| crystal | symmetry | system | functional | formation energy per atom [eV atom⁻¹] |
|---|---|---|---|---|
| hexagonal CrRhAs | P-62m | - | DFT-r2SCAN | -0.4 |
| triclinic BiMnVO5 | P-1 | - | r2SCAN+U | -2.1 |
| monoclinic PaOBr | C2/m | - | r2SCAN+rVV10 | -2.7 |
| YxBi1−xVO4 (x = 0.625) | I4_1/amd | random substitutional alloy | DFT-r2SCAN | -2.8 |
| Ti1.25Mn3.75Ge3 | P63/mcm | random alloy | DFT-r2SCAN | -0.3 |
| hexagonal Y3CoAlS7 | P6_3 | - | DFT-r2SCAN | -1.8 |
| triclinic SrLaMnSnO6 | P1 | - | r2SCAN+U | -2.8 |
| AgGaS0.208Se1.792 | I-42d | random alloy | DFT-r2SCAN | -0.6 |
| SrMg2O3 | Immm | - | DFT-r2SCAN | -2.9 |
| monoclinic MnNb2S6 | C2/m | - | r2SCAN+rVV10 | -1.0 |
| α-Cu3V2O8 | P-1 | - | DFT-r2SCAN | -1.7 |
| hexagonal LaCuO2 | P6_3/mmc | - | DFT-r2SCAN | -2.5 |
| PbxAg1−xSe (x = 0.733) | Fm-3m | random substitutional alloy | r2SCAN+rVV10 | -0.5 |
| HfxZr1−xSiO4 (x = 0.75) | I4_1/amd | random substitutional alloy | DFT-r2SCAN | -3.4 |
| Lu0.125Y0.875VO3 | Pnma | random alloy | r2SCAN+U | -3.3 |
| GaTe1−xSx (x = 0.364) | P6_3/mmc | random substitutional alloy | r2SCAN+rVV10 | -0.5 |